clean TiN(100) surface, reaction [C2H5S]* + Ru(EtCp)2 → EtCp* + [C2H5S]Ru(EtCp) (Ru(EtCp)2 = bis(ethylcyclopentadienyl)ruthenium) at a full inhibitor layer of ethanethiol (bound by EtSH → C2H5S* + ½ H2; 5.0 per nm²), lateral cell area 1.78 nm², under 10 Pa of gas; transition-state theory on r2SCAN+rVV10 (remark: not checked against measurements; a higher saddle may lie on the way; no saddle was found; the products lie above the transition state; with estimated vibrations); log10 of the fraction of impinging molecules that react at 250 °C: -37.1
bare noncrystalline HfO2, reaction MoF6 → MoF5* + F*, lateral cell area 1.19 nm², under 10 Pa of gas; transition-state theory on optB88-vdW//r2SCAN+rVV10 (remark: r2SCAN+rVV10 missed its lab check on sticking probabilities; a higher saddle may lie on the way; a lower, reacted state exists; an upper limit; no saddle was found; one patch of a glass that a learned potential made); log10 of the fraction of impinging molecules that react at 250 °C: 0.0